DFT results

Crystal & Symmetry & Theory & Result \\
\hline
CaLaRu$_2$Ge$_2$ & P4mm & DFT-r2SCAN & quadrupole coupling size (La) 20.8 MHz; highest NQR line (La) 4.46 MHz; field gradient Vzz (Ru) 5.39 ×10²¹ V/m²; field gradient's asymmetry (Ru) 0.50; quadrupole coupling size (Ru) 59.9 MHz; highest NQR line (Ru) 17.2 MHz \\
Mg$_2$AlCr$_3$S$_8$ & R$\bar{3}$m & DFT-r2SCAN & quadrupole coupling size (Al) 1.11 MHz; highest NQR line (Al) 0.332 MHz; field gradient Vzz (Cr) -0.91 ×10²¹ V/m²; field gradient's asymmetry (Cr) 0.40; quadrupole coupling size (Cr) 3.31 MHz; highest NQR line (Cr) 1.70 MHz \\
RbCuScSe$_3$ & P2$_1$/m & r2SCAN+rVV10 & quadrupole coupling size (Cu) 25.1 MHz; highest NQR line (Cu) 14.4 MHz; field gradient Vzz (Sc) 1.07 ×10²¹ V/m²; field gradient's asymmetry (Sc) 0.70; quadrupole coupling size (Sc) 5.72 MHz; highest NQR line (Sc) 1.16 MHz \\
Gd16Ir4In4O & F-43m & DFT-r2SCAN & quadrupole coupling size (O) 0.062 MHz; highest NQR line (O) 0.017 MHz \\